First-principles data

Si_3≡C• defect near the interface of SiO<sub>2</sub> on the polar faces of 4H-SiC, 0.8 Å into the 4H-SiC from interface 2, the C face, (000-1), of 4H-SiC against SiO2, total charge 0, reaction: C• + HF → C-F + H; RPBE + transition-state theory with a kT/h prefactor (remark: one path at one site in one model; not checked against measurements); log10 of the ZPE-corrected forward rate constant in s⁻¹ at 125 °C: -13.8; log10 of the ZPE-corrected forward rate constant in s⁻¹ at 400 °C: -2.7; log10 of the reverse-reaction rate per second with zero-point vibrational energy correction, 125 °C: 1.1; log10 of the reverse-reaction rate per second with zero-point vibrational energy correction, 400 °C: 6.2
O_3≡Si• center near the Si(001)/nitrided SiO<sub>2</sub> interface, 5.8 Å into the amorphous SiO2 from interface 1, total charge 0, reaction: Si-H → bare Si + H on a nearby anion; HISS + transition-state theory with a kT/h prefactor (remark: one path at one site in one model; the same calculation in HSE06 missed its lab check); log10 of the ZPE-corrected forward rate constant in s⁻¹ at 125 °C: -35.6; log10 of the ZPE-corrected forward rate constant in s⁻¹ at 400 °C: -15.6; log10 of the reverse-reaction rate per second with zero-point vibrational energy correction, 125 °C: -1.4; log10 of the reverse-reaction rate per second with zero-point vibrational energy correction, 400 °C: 4.7